DFT results

crystal	symmetry	method	longitudinal wave velocity of the polycrystalline aggregate [km s⁻¹]	isotropic aggregate VS [km s⁻¹]	θD^el [K]
cubic intermetallic RuNiZnGa	F-43m, #216	PET-OMat-S (machine-learned potential)	5.324	2.711	384.1